At the r²SCAN+SOC level, a neutral vacancy on the C sublattice (v(C)) (next to 3 Nb and 3 V) in trigonal V2Nb3C2N3 in P3m1 (periodic cell with 40 atoms) shows a D(E) averaged from about 0.4 eV below to about 0.4 eV above EF of 0.459 states/eV per atom.
According to PBEsol, the (010) surface of Ba6O5F in C2/m (17.4 Å film) has a workfunction of 2.3 eV.
At the PBEsol+SOC level, MgCe2Cu2 in P4/mbm (remark: doubtful) shows a maximum local spin moment of 0.149 μB and a magnitude of the largest atomic orbital magnetic moment of 0.103 μB.
According to HISS, the (11-20) surface of YNi4Ga2Al in R-3m (6.0 Å film) has a workfunction of 4.5 eV.